gas-phase formation of TaH2I3 and HI from TaHI4 and H2 by protonolysis by ωB97X-D3(BJ) => r_Ta–H (new bond in product 1) 1.74 Å, first-product Mayer bond order for the newly created Ta–H bond 0.97, Hirshfeld charge of Ta in the first product 0.38 e, interatomic distance R(H-I) of the newly created bond in the second product 1.61 Å, second-product Mayer bond order for the newly created H–I bond 0.99
gas-phase formation of TaH3F2 and BH2F from TaH2F3 and BH3 via ligand exchange by ωB97X-D3(BJ) => r_Ta–H (new bond in product 1) 1.73 Å, first-product Mayer bond order for the newly created Ta–H bond 0.96, Hirshfeld charge of Ta in the first product 0.73 e, interatomic distance R(B-F) of the newly created bond in the second product 1.32 Å, second-product Mayer bond order for the newly created B–F bond 1.21, net charge on B in the second product from Hirshfeld population analysis 0.26 e